HfFe2 [Fd-3m]
functional: PET-OMat-S (machine-learned potential)
lowest zone-center optical phonon frequency (negative if imaginary): 133.6 1/cm

Ca2LuPd7P3 [I-4m2]
functional: PBEsol
lowest zone-center optical phonon frequency (negative if imaginary): 58.86 1/cm

AgAuSn [F-43m]
functional: LDA
lowest zone-center optical phonon frequency (negative if imaginary): 124.3 1/cm

B4P3As [P3m1]
functional: PBEsol
lowest zone-center optical phonon frequency (negative if imaginary): 131.1 1/cm
orientationally averaged electronic relative permittivity εr,∞: 9.399
long-wavelength index of refraction (isotropic average): 3.066
extraordinary minus ordinary refractive index: 0.101

Pb4Ga4GeS12 [P-42_1c]
functional: HSE06
lowest zone-center optical phonon frequency (negative if imaginary): 27.30 1/cm

PdAg2F5 [C2/m]
functional: SevenNet-l3i5 (machine-learned potential)
lowest zone-center optical phonon frequency (negative if imaginary): 51.79 1/cm

Y2Pt3PdSn2 [P3m1]
functional: PET-OMAD-S (machine-learned potential)
lowest zone-center optical phonon frequency (negative if imaginary): 61.55 1/cm

Mg2HfPb [P4/mmm]
functional: HSEsol
lowest zone-center optical phonon frequency (negative if imaginary): 96.05 1/cm

Al5Sb4As [R-3m]
functional: PBEsol
lowest zone-center optical phonon frequency (negative if imaginary): 47.74 1/cm

Y6Sc2O [Fm-3m]
functional: PBEsol
lowest zone-center optical phonon frequency (negative if imaginary): 52.44 1/cm

TiMoCo10 [R-3]
functional: EAM (force field)
lowest zone-center optical phonon frequency (negative if imaginary): 76.57 1/cm

C6HI2N3O6 [C2]
functional: SevenNet-l3i5+D3(BJ) (machine-learned potential)
lowest zone-center optical phonon frequency (negative if imaginary): 28.41 1/cm

copper(II) molybdate (CuMoO4) [P2/c]
functional: SevenNet-l3i5 (machine-learned potential)
lowest zone-center optical phonon frequency (negative if imaginary): 66.40 1/cm

KAgPtF6 [P312]
functional: PBEsol
lowest zone-center optical phonon frequency (negative if imaginary): 22.11 1/cm
orientationally averaged electronic relative permittivity εr,∞: 2.550
long-wavelength index of refraction (isotropic average): 1.597
extraordinary minus ordinary refractive index: -0.202

MgZn2O3 [I-4m2]
functional: PBEsol
lowest zone-center optical phonon frequency (negative if imaginary): 115.6 1/cm
orientationally averaged electronic relative permittivity εr,∞: 4.221
long-wavelength index of refraction (isotropic average): 2.055

CsAgF4 [P4/mmm]
functional: SevenNet-0 (machine-learned potential)
lowest zone-center optical phonon frequency (negative if imaginary): 23.10 1/cm

WNb10 [C2/m]
functional: PBEsol
lowest zone-center optical phonon frequency (negative if imaginary): 39.64 1/cm

Cu5InF8 [R-3m]
functional: SevenNet-l3i5 (machine-learned potential)
lowest zone-center optical phonon frequency (negative if imaginary): -64.47 1/cm

TaMnPd6 [P4/mmm]
functional: PBEsol
lowest zone-center optical phonon frequency (negative if imaginary): 88.64 1/cm

RbBiSTe [R3m]
functional: r2SCAN
lowest zone-center optical phonon frequency (negative if imaginary): 47.58 1/cm

In3SiN [Cmcm]
functional: MACE-MPA-0 (machine-learned potential)
lowest zone-center optical phonon frequency (negative if imaginary): -51.09 1/cm

Ta4W2Mo3 [P-3m1]
functional: PET-OMAD-S (machine-learned potential)
lowest zone-center optical phonon frequency (negative if imaginary): 88.35 1/cm

ScIn2Ga2N5 [Immm]
functional: SevenNet-0 (machine-learned potential)
lowest zone-center optical phonon frequency (negative if imaginary): -240.0 1/cm

C17H10FN3O2 [P-1]
functional: PET-OMat-S+D3(BJ) (machine-learned potential)
remark: doubtful: the cell isn't fully relaxed
lowest zone-center optical phonon frequency (negative if imaginary): 34.58 1/cm